Calculated properties

Compound & Case & Functional & Remark & Result \\
\hline
H$_3$O⁺-promoted hydrolysis of the Si–N bond of the Si3N4 model cluster Si(OH)$_3$-NHSiH$_3$ in water & 2 extra explicit H2O, [etchant] = 1 M, associative pathway & DLPNO-CCSD(T)/CBS//B3LYP-D4 plus ωB97M-V/SMD solvation & this method missed its lab check; ωB97M-V's Si-N barriers are far below those from measured etch rates & Gibbs energy barrier at 25 °C (largest rise from the reactants or any minimum reached first) 38.3 kJ/mol; log10 of the Eyring rate per bond in s⁻¹ (25 °C, 1 mol/L of etchant) 6.1 \\
aqueous cleavage of the Si-Si bond of Si(OH)F-Si on an edge of a ten-atom cage cut from silicon and capped with H, as on a (100) face (a cluster model of silicon) by acid hydrolysis with H3O⁺ & 3 extra explicit H2O, [etchant] = 1 M, associative pathway & ωB97M-V/SMD//B3LYP-D4 & this method missed its lab check; probably too high, as the hydronium must stay beside the bond & Gibbs energy barrier at 25 °C (largest rise from the reactants or any minimum reached first) 119.1 kJ/mol; log10 of the Eyring rate per bond in s⁻¹ (25 °C, 1 mol/L of etchant) -8.1; log10 of the second-order Eyring rate constant per bond in L mol⁻¹ s⁻¹ (25 °C, dilute limit) -8.1 \\